Calculated properties

Ag2KPSe4 (I-42m, tetragonal) was studied in PBEsol, where its E_form equals -0.35 eV atom⁻¹.
Sr5Sb2OTe (P4/mmm) was studied in PBEsol, where its electron effective mass equals 0.21 m0.
Within vdW-DF-C09, WHf2N3 (Immm, orthorhombic) is found to have a density of states within about 0.2 eV of the Fermi energy of 0.335 states/eV per atom.
Within HSE06, MoWO6 (R3m, rhombohedral) (+2% uniaxial strain along [0001]) is found to have an average transverse strain of -0.553 %.
Within SCAN, BaMg2Pt (R3m) (remark: doubtful: it includes the strain energy of another functional's geometry) is found to have an E_form of -0.63 eV atom⁻¹.
Within HSE06, Pt3Mo (I4/mmm, tetragonal) is found to have a theoretical electronic band gap of 0.00 eV.
Within PBEsol+DMFT, Zr2MoC3 (P3m1, trigonal) is found to have a maximum dynamically screened moment of a d shell in the paramagnetic state of 0.215 Bohr magnetons, a largest instantaneous d-electron local moment of 1.729 Bohr magnetons and a mass enhancement m*/m of 1.079.
Within LDA, GeSiO4 (I-4, tetragonal) (remark: doubtful: it includes the strain energy of another functional's geometry) is found to have an E_form of -2.41 eV atom⁻¹.
YLaRb2O4 (P2/m, monoclinic) was studied in HSE06, where its mass density equals 5.223 g/cm3, its mean NN distance equals 2.495 Å, its length of lattice vector a equals 6.252 Å, its length of lattice vector b equals 3.604 Å, its lattice parameter c equals 6.853 Å and its β angle of the conventional unit cell equals 107.7 degrees.
AlNi4Ru2Ge5 (I4/mmm, tetragonal) was studied in optB88-vdW, where its density of states within about 0.4 eV of the Fermi energy equals 0.418 states/eV per atom.
Within PET-OMAD-S+D3(BJ) (machine-learned potential), Cs2LiAlCl6 (Fm-3m) is found to have a Voigt–Reuss–Hill shear modulus of 16.99 GPa, a Young's modulus E in the Hill approximation of 42.68 GPa, a C11 of 44.20 GPa, a C12 of 21.56 GPa, a C44 of 22.31 GPa and a Poisson's ratio νH in the Hill approximation of 0.256.
Zn2Ti3Hf (P4mm, tetragonal) was studied in PBEsol, where its average volume per atom equals 16.5 Å3/atom.
InSc4N2S (P-6m2, hexagonal) was studied in PBEsol, where its average volume per atom equals 15.4 Å3/atom.
Within SCAN0, SnSi5 (I-4m2, tetragonal) (at 1.5 GPa) is found to have a theoretical electronic band gap of 1.71 eV.
AlIn6P5As2 (R3m, rhombohedral) was studied in PBEsol, where its electron effective mass equals 0.04 m0.
AlRh2CaSi (I4mm, tetragonal) (at 5 GPa) was studied in PET-MAD-S 1.6 (machine-learned potential) (remark: without LO-TO splitting), where its highest Γ-point phonon frequency equals 409 cm⁻¹.